Within strained cells' stresses (r2SCAN), strontium thiogallate (Cccm, #66) is found to have a P-wave modulus (AMSET input) of 72 GPa.
Within strained cells' stresses (r2SCAN), ScVO$_8$Se$_2$ (P2$_1$/c, #14) is found to have a P-wave modulus (AMSET input) of 79 GPa.